Calculations on cubic SrHfPb₂O₆ [F4̄3m] with PBEsol yield a formation energy of -2.1 eV per atom.
Calculations on orthorhombic Ca₂MgTe₃ [Immm] with WC yield a formation energy of -1.4 eV per atom.
Calculations on Ta2MoO8 [Cmm2] with r2SCAN yield a formation energy of -2.7 eV per atom.
With r2SCAN+rVV10, we obtain for tetragonal BaAuZn₂Pb [I4mm] (remark: doubtful: it includes the strain energy of another functional's geometry) a formation energy of -0.4 eV per atom.